Calculated properties

At the WC level, In5Al3N4As4 in R3m, No. 160 (in the Ga5Al3N4As4 lattice) shows a mean density of states in a window of roughly ±0.4 eV centred on EF of 0.089 states/eV per atom.
According to PBEsol, TiSeO5 in C2/c, No. 15 has a volume per atom of 13 Å³/atom.